r2SCAN predicts that TaMoNbWN4 (Pmm2, No. 25) has a maximum first-shell Nb–neighbour separation r_max of 2.225 Å.
GFN1-xTB (tight binding) predicts that wurtzite indium phosphide (P63mc, No. 186) has a lowest zone-center optical phonon frequency (negative if imaginary) of 46.34 cm^-1.
LDA gives Tl4Ga4S3Se5 (P3m1, No. 156) (-2% biaxial strain in the (0001) plane) a strain energy per atom of 5.254 meV/atom and a mean in-plane stress σ_∥ (positive = tensile) of -1.795 GPa.
PBEsol predicts that CaLa2HfZn4 (R-3m, No. 166) (+1% uniaxial strain along [0001]) has a unit cell dimension a of 5.016 Å, a c-axis length of 25.03 Å, a crystal density of 6.922 g/cm3, a mean distance to the closest neighbouring atom of 2.982 Å, a min. Ca–1NN distance of 3.172 Å and a maximum first-shell Ca–neighbour separation r_max of 3.563 Å.
r2SCAN predicts that WVGeSi3 (Cm, No. 8) has an average distance from the V site to its 10 nearest neighbors of 2.604 Å.
PET-MAD-S 1.6 (machine-learned potential) gives Zn3SSeTe (P3m1) a cell volume per atom of 24 Å^3/atom.
LDA predicts that PbSi11 (P3m1, No. 156) has an E_form of 0.1 eV per atom.
GFN1-xTB (tight binding) predicts that TiSSe (P-3m1) (-2% uniaxial strain along [1-100]) (remark: doubtful: it relaxed to a cell whose proportions differ from the given one's by over 8%) has an electronic density of states near the Fermi level (within about 0.2 eV) of 0.575 states/eV per atom, a strain energy per atom of 1.668 meV/atom and a longitudinal stress in uniaxial tension (+) or compression (−) of -1.795 GPa.